Computed values

Q: What does DFT (PBE) give for NaTe2O6 (Fd-3m)?
A: The volume per atom is 15.9 Å³/atom.

Task: estimate the DFT (PBEsol) result for NbTa2C3 (P-62m) (at 10 GPa).
Answer: volume per atom 11.0 Å³/atom

Q: What does rVV10 give for AlBN2 (Amm2) (at 0.5 GPa)?
A: The volume per atom is 11.3 Å³/atom.

Task: estimate the DFT-LDA result for SiGe (C2/c).
Answer: volume per atom 21.1 Å³/atom